Simulation summary

## scheelite-type potassium pertechnetate
r²SCAN results
calculated band gap: 3.73 eV

## WMo2 (space group P-3m1, no. 164)
AM05 results
softest optical mode frequency at q = 0 (negative if unstable): 178.8 cm^-1

## Ga3P2As (space group P3m1), +0.75% uniaxial strain along [0001]
HSE06@PBE results
calculated band gap: 1.99 eV

## LiGaAsCl (space group I212121, no. 24)
HSE06@PBE results
remark: doubtful: the step to a band edge, which was taken from another method's bands, may not hold here
calculated E_g (direct): 1.884 eV

## CdBe3S3Se (space group P3m1, no. 156)
PET-MAD-S 1.6+D3(BJ) (machine-learned potential) results
c44: 32.74 GPa
Hill-averaged Poisson ratio: 0.276
polycrystalline longitudinal sound velocity: 5.972 km s⁻¹
speed of sound (shear waves, polycrystal): 3.320 km s⁻¹
θ_D from the mean sound velocity: 425.9 K

## cubic bismuth fluoride
PBE results
calculated density: 9.135 g/cm³
average nearest-neighbor distance: 2.504 Å
a: 5.783 Å
closest interatomic contact involving bismuth: 2.504 Å
measured: density = 8.3 g/cm³ (cubic, 298 K), a = 5.853 Å (cubic)

## Hf2ZrS5Se (space group P3m1, no. 156)
r2SCAN+D3(BJ) results
calculated E_g (direct): 1.389 eV

## Pb4SSeTe2 (space group P2/m, no. 10)
HSE03 results
calculated E_g (direct): 0.925 eV

## ordered Sn0.5Ge1.5Pb (space group I-4m2, no. 119), +0.75% biaxial strain in the (001) plane
r2SCAN+D3(BJ) results
density of states within about 0.2 eV of the Fermi energy: 0.127 states/eV per atom

## antimony arsenide (SbAs) (space group Pm-3m, no. 221)
PBE results
ΔH_f: 0.33 eV atom⁻¹

## Cd2MgMoO6 (space group I4/m, no. 87), on the lattice of Sr2MgMoO6
PBE results
remark: without LO-TO splitting
top zone-centre optical mode: 723 cm^-1

## Nb2MoSi6 (space group C222, no. 21)
r²SCAN results
density of states within about 0.2 eV of the Fermi energy: 0.293 states/eV per atom